Simulation summary

formula	symmetry	system	theory	remark	result
Zr2Ge3SiN8	#44	neutral Ge vacancy defect (Vac_Ge) (4-fold site), 28-atom cell	HSE	doubtful: the cell, or its vacuum, may be too small for this result	calculated widest gap near the Fermi level 1.413 eV; calculated gap between filled and empty levels 0.000 eV
Y3CuGeSe7	#173	Sn substituting for Ge (Sn_Ge), 1 in 4	HSE	-	lattice constant a 10.24 Å; lattice constant c 6.225 Å; mean distance from the doped site to its 4 nearest neighbours 2.513 Å; change in volume per atom 1.160 %